Calculated properties

Formula	Case	Theory	Remark	Fermi-contact hyperfine coupling a for silicon-29 [MHz]	²⁹Si anisotropic HFCC A_aniso (A∥ = A_iso + 2A_aniso) [MHz]
c-Si	Nb(i), charge 0, spin 1/2, about C3v symmetry, nucleus: Si with 4 Si at 2.36 Å, 5.93 Å from the atom with the most spin, mean of 3 alike	HSE	sensitive to the k-mesh; the isotropic part lacks core polarization	-10.4	-0.69